Simulation summary

r2SCAN+D3(BJ) predicts that a neutral vacancy on the W sublattice (V_W) (site 3 of 3) in NbW3S6Se2 (P3m1) (48-atom cell) has a density of states within about 0.4 eV of the Fermi energy of 0.350 states/eV per atom. N12 predicts that Au8Ag3Al2 (Cmmm) has a density of states within about 0.4 eV of the Fermi energy of 0.299 states/eV per atom. r2SCAN+D3(BJ) predicts that a Hf-on-Ta substitution (Hf_Ta) in 2H-tantalum disulfide (7.14% Hf) (remark: doubtful: the cells may differ in a second way, such as a distortion that only some of them made, so their differences needn't come from the stated change) has a density of states within about 0.4 eV of the Fermi energy of 0.556 states/eV per atom. DFT (PBEsol) gives a neutral vacancy on the Mg sublattice (V_Mg) (next to 8 Mg and 4 Pt) in Mg5Pt2 (P-1) (28-atom cell) a density of states within about 0.4 eV of the Fermi energy of 0.362 states/eV per atom. DFT (PBEsol) predicts that MoNi4 (C2/m) has a density of states within about 0.4 eV of the Fermi energy of 1.446 states/eV per atom, a spin polarization P close to the Fermi level of -37.86 %, a Hill shear modulus of 73.13 GPa, an E_VRH of 198.0 GPa, a highest spin moment of any atom of 0.568 μB and a Voigt-Reuss-Hill Poisson ratio ν_VRH of 0.354. When Ni0.8Mo0.2 (alloy, Fm-3m) is measured, the Young's modulus is 189 GPa (film, electrodeposited, 29 wt% Mo, about 6 nm grains, nanoindentation). HSE06 hybrid DFT predicts that Zr4GaSnC2 (P-6m2) has a density of states within about 0.4 eV of the Fermi energy of 0.259 states/eV per atom. HSE12s gives LaNi8P2 (C2/m) a density of states within about 0.4 eV of the Fermi energy of 0.425 states/eV per atom. r2SCAN+rVV10+SOC predicts that a neutral vacancy on the Se sublattice (V_Se) (next to 3 Hf) in HfTaS2Se2 (P3m1) (24-atom cell) has a density of states within about 0.4 eV of the Fermi energy of 0.478 states/eV per atom. r2SCAN+rVV10 predicts that MgRuSi4 (Fmmm) has a density of states within about 0.4 eV of the Fermi energy of 0.138 states/eV per atom. HSE06 hybrid DFT gives a Cd-on-In substitution (Cd_In) in NiCu2In (P4/mmm) (1 in 8) a density of states within about 0.4 eV of the Fermi energy of 0.344 states/eV per atom. DFT (PBEsol) predicts that a neutral vacancy on the vanadium sublattice (v_V) (next to 6 Cr, 2 Ru and 6 V) in V4Cr3Ru (Pmmm) (32-atom cell) has a density of states within about 0.4 eV of the Fermi energy of 0.839 states/eV per atom. rev-vdW-DF2 gives a Bi-on-Ge substitution (Bi_Ge) in SnPtGe (F-43m) (1 in 8) a density of states within about 0.4 eV of the Fermi energy of 0.453 states/eV per atom. HSE06+D3(BJ) predicts that a Se-on-Te substitution (Se_Te) in Hf3Te2 (I4/mmm) (1 in 10) has a density of states within about 0.4 eV of the Fermi energy of 0.367 states/eV per atom. r2SCAN+D3(BJ)-ATM gives a neutral vacancy on the O sublattice (V_O) in LuLaO2 (R-3m) (28-atom cell) a density of states within about 0.4 eV of the Fermi energy of 0.248 states/eV per atom. TASK gives Ti3IrO (Cmcm) a density of states within about 0.4 eV of the Fermi energy of 0.586 states/eV per atom. r2SCAN meta-GGA gives a neutral vacancy on the La sublattice (V_La) in La4Sn3 (I-43d) (28-atom cell) a density of states within about 0.4 eV of the Fermi energy of 0.661 states/eV per atom.